## CuI, sheet, +1.5% uniaxial strain in its plane, at right angles to a shortest lattice vector
RPBE results
computed smallest direct gap: 2.278 eV